formula, system, functional, remark, decadic logarithm of the maximum rate coefficient in s⁻¹ at 300 °C in 100 Pa of N2
the gas-phase reaction CH3CH(CH3)NH2 → CH3CHNH2 + CH3, -, a collision-limit estimate on CCSD(T)//PBE0-D3(BJ) with Lindemann falloff, not checked against measurements, -12.0
gas-phase reaction Sc(Me-amd)3 → Sc(CH3NC(CH3)NCH2)(Me-amd) + HMe-amd, "HMe-amd: N,N'-dimethylacetamidine, Me-amd: N,N'-dimethylacetamidinate", transition-state theory on r²SCAN-D4//PBE0-D3(BJ) with Lindemann falloff, "the same calculation in ωB97M-V missed its lab check on main-group rates; the saddle lies below the separated products; a bond opens before this saddle, over an unknown barrier", -7.8
gas-phase reaction CH2CHNCH2 → CH2CH + CH2N, -, a collision-limit estimate on r²SCAN-D4//PBE0-D3(BJ) with Lindemann falloff, not checked against measurements, -12.7
gas-phase reaction CpH → Cp + H, -, a collision-limit estimate on ωB97M(2)//PBE0-D3(BJ) with Lindemann falloff, not checked against measurements, -14.3
gas-phase reaction Al(dmap)(CH3)2 → Al(CH3)2 + dmap, dmap: 1-dimethylamino-2-propoxide, a collision-limit estimate on ωB97M(2)//PBE0-D3(BJ) with Lindemann falloff, not checked against measurements, -32.3
the gas-phase reaction cyclo[C(CH2CH3)(SiCl3)CHCHCHCH] → cyclo[C(SiCl3)CHCHCHCH] + C2H5, -, a collision-limit estimate on PBE0-D3(BJ) with Lindemann falloff, not checked against measurements, -4.6
gas-phase reaction AlH2(MeCp) → AlH(MeCp) + H, -, a collision-limit estimate on CCSD(T)//PBE0-D3(BJ) with Lindemann falloff, not checked against measurements, -13.9
gas-phase reaction Al(CH3)BrCl → Al(CH3)Br + Cl, -, a collision-limit estimate on ωB97M-V//PBE0-D3(BJ) with Lindemann falloff, not checked against measurements, -29.0
the gas-phase reaction Al(N(CH3)2)2(EtCp) → Al(cyclo[C(CH2)CHCHCHCH])(N(CH3)2)2 + CH3, -, a collision-limit estimate on PBE0-D3(BJ) with Lindemann falloff, not checked against measurements, -8.7
gas-phase reaction POF3 → PF3 + O, -, a collision-limit estimate on ωB97M-V//PBE0-D3(BJ) with Lindemann falloff, not checked against measurements; the products need a change of spin, -31.9
gas-phase reaction BH2N(C(CH3)(NCH(CH3)2))(CH(CH3)2) → BH2N(C(CH3)(NCH(CH3)2))(CHCH3) + CH3, -, a collision-limit estimate on ωB97M(2)//PBE0-D3(BJ) with Lindemann falloff, not checked against measurements, -11.3
gas-phase reaction WOI4 → WOI3 + I, -, a collision-limit estimate on r²SCAN-D4//PBE0-D3(BJ) with Lindemann falloff, not checked against measurements, 2.7
gas-phase reaction Al(CH3CH(CH2)CH3)2(acac) → Al(CH3CH(CH2)CH3)2 + acac, acac: acetylacetonate, a collision-limit estimate on ωB97M(2)//PBE0-D3(BJ) with Lindemann falloff, not checked against measurements, -30.7
gas-phase reaction Al(CH3CH(CH2)CH3)2Cl → Al(CH3CH(CH2)CH3)(CH3CHCH2)Cl + CH3, -, a collision-limit estimate on ωB97M-V//PBE0-D3(BJ) with Lindemann falloff, not checked against measurements, -10.5
gas-phase reaction AlHCl2 → AlCl2 + H, -, a collision-limit estimate on r²SCAN-D4//PBE0-D3(BJ) with Lindemann falloff, not checked against measurements, -17.6
gas-phase reaction WH2Cp2 → WH2Cp + Cp, -, a collision-limit estimate on PBE0-D3(BJ) with Lindemann falloff, not checked against measurements; a ground state's spin is unsure; the products need a change of spin, -25.3
gas-phase reaction Al(EtCp)Cl2 → Al(cyclo[C(CH2)CHCHCHCH])Cl2 + CH3, -, a collision-limit estimate on CCSD(T)//PBE0-D3(BJ) with Lindemann falloff, not checked against measurements, -11.3
gas-phase reaction CoCp(CO)2 → Co(CO)2 + Cp, -, a collision-limit estimate on r²SCAN-D4//PBE0-D3(BJ) with Lindemann falloff, not checked against measurements, -13.8
the gas-phase reaction WH2Cp2 → WCp2 + H2, -, a collision-limit estimate on ωB97M(2)//PBE0-D3(BJ) with Lindemann falloff, not checked against measurements; the products need a change of spin, 0.8
gas-phase reaction CH3C(CH2)NCH2 → CH2CNCH2 + CH3, -, a collision-limit estimate on PBE0-D3(BJ) with Lindemann falloff, not checked against measurements, -12.6
gas-phase reaction SiH3Br → SiH2Br + H, -, a collision-limit estimate on r²SCAN-D4//PBE0-D3(BJ) with Lindemann falloff, not checked against measurements, -18.8
the gas-phase reaction Al(CH3CH(CH2)CH3)2(CH3O) → Al(CH3CH(CH2)CH3)(CH3O) + CH3CH(CH2)CH3, -, a collision-limit estimate on PBE0-D3(BJ) with Lindemann falloff, not checked against measurements, -7.8
the gas-phase reaction Al(C2H5)2(dmap) → Al(C2H5)2 + dmap, dmap: 1-dimethylamino-2-propoxide, a collision-limit estimate on ωB97M-V//PBE0-D3(BJ) with Lindemann falloff, not checked against measurements, -31.5
the gas-phase reaction RuO3 → RuO2 + O, -, a collision-limit estimate on ωB97M-V//PBE0-D3(BJ) with Lindemann falloff, "not checked against measurements; unsure, as CCSD(T) disagrees; the products need a change of spin", -21.3
gas-phase reaction SiI4 → SiI3 + I, -, a collision-limit estimate on CCSD(T)//PBE0-D3(BJ) with Lindemann falloff, not checked against measurements, -9.0
the gas-phase reaction Al(CH3CH(CH3)O)(C2H5)2 → Al(CH3CH(CH3)O)(C2H5) + C2H5, -, a collision-limit estimate on r²SCAN-D4//PBE0-D3(BJ) with Lindemann falloff, not checked against measurements, -6.0
gas-phase reaction Al(C2H5)2I → Al(C2H5)I + C2H5, -, a collision-limit estimate on ωB97M-V//PBE0-D3(BJ) with Lindemann falloff, not checked against measurements, -8.9
gas-phase reaction HfF3 → HfF2 + F, -, a collision-limit estimate on ωB97M(2)//PBE0-D3(BJ) with Lindemann falloff, not checked against measurements, -44.0
gas-phase reaction HiPr-amd → CH3CH(CH3)NHC(CH3)N + CH3CHCH3, "HiPr-amd: N,N'-diisopropylacetamidine", a collision-limit estimate on CCSD(T)//PBE0-D3(BJ) with Lindemann falloff, not checked against measurements, -8.8
gas-phase reaction Hhfac → hfac + H, "Hhfac: hexafluoroacetylacetone (enol), hfac: hexafluoroacetylacetonate", a collision-limit estimate on r²SCAN-D4//PBE0-D3(BJ) with Lindemann falloff, not checked against measurements, -19.8
the gas-phase reaction RuH2(PF3)4 → RuH2(PF3)3 + PF3, -, a collision-limit estimate on r²SCAN-D4//PBE0-D3(BJ) with Lindemann falloff, not checked against measurements, 1.5
gas-phase reaction Al(CH3CH(CH2)CH3)2Cp → Al(CH3CH(CH2)CH3)2 + Cp, -, a collision-limit estimate on r²SCAN-D4//PBE0-D3(BJ) with Lindemann falloff, not checked against measurements, -8.9